Simulation summary

1. rhombohedral silver bismuth selenide: HSE06 + SOC undoped Seebeck coefficient with scattering by density of states (300 K) -545 μV/K, undoped Seebeck coefficient with scattering by density of states (600 K) -275 μV/K, undoped Seebeck coefficient with scattering by density of states (900 K) -170 μV/K